Simulation summary

[rVV10] trigonal HfZr2S4Se2 (space group No. 164): volume per atom = 23.9 A^3/atom
[WC] trigonal Zn3S2Te (space group No. 156): theoretical E_g = 0.18 eV
[HISS] trigonal FrRbAg2Te2 (space group No. 164) (remark: without LO-TO splitting): ω_max(Γ) = 132 cm-1
[r2SCAN meta-GGA] trigonal SrZn2F6 (space group No. 162) (remark: without LO-TO splitting): ω_max(Γ) = 450 cm-1
[HSE06+D3(BJ)] Y2GeBr2 (space group R-3m): effective mass of electrons = 0.33 m_e
[DFT (PBEsol)] TiPtGe (space group P-6m2): E_f = -0.82 eV atom⁻¹
[WC] monoclinic Tl3TeBr (space group No. 12), +3% biaxial strain parallel to (100), zero out-of-plane strain: E_strain = 8.529 meV per atom, mean biaxial stress (tension positive) = 1.184 GPa
[DFT-LDA] trigonal TiTaSnSe6 (space group No. 156), with the lattice vectors of HfTaSnSe6: near-Fermi-level density of states (DOS, window half-width ≈ 0.2 eV) = 0.387 states/eV per atom
[HSE06 hybrid DFT] RbK2ReO4 (space group I-4), +1.6% biaxial strain in the (001) plane: volume per atom = 20.0 A^3/atom
[r2SCAN meta-GGA] trigonal MgHg2Zn5Se8 (space group No. 156): theoretical density = 5.802 g/cm^3, average distance from each atom to its closest neighbor = 2.484 Å, unit cell dimension a = 4.107 Å, c lattice constant = 27.12 Å, Se-site bond length averaged over the 4 nearest neighbours = 2.528 Å
[GW (G₀W₀@r²SCAN)] monoclinic Cd3Zn2STe4 (space group No. 8): theoretical E_g = 1.75 eV
[HSE06 hybrid DFT] SrZrCo2 (space group P4/mmm) (remark: doubtful): C44 = 32.47 GPa, Poisson's ratio ν_H in the Hill approximation = 0.221, longitudinal sound velocity v_l (polycrystalline) = 4.260 km/s, transverse acoustic velocity v_T in polycrystalline form = 2.550 km/s, Debye temperature derived from elastic moduli = 303.1 K